Computed values

Within r²SCAN+U, CoGeRuO6 (P-31c, No. 163) (at 600 K) is found to have a 50% thermal conductivity accumulation frequency at 100 nm grain size of 92 cm^-1 and a 90% thermal conductivity accumulation frequency at 100 nm grain size of 219 cm^-1.

Within r2SCAN meta-GGA, CoSbS (cobalt sulfoantimonide) (P2_13, No. 198) (at 600 K) is found to have a heat-carrier mean free path (median) of 36 nm, a median group velocity vg of the heat carriers of 3.1 km/s and a median relaxation time of heat-carrying phonons of 11 ps.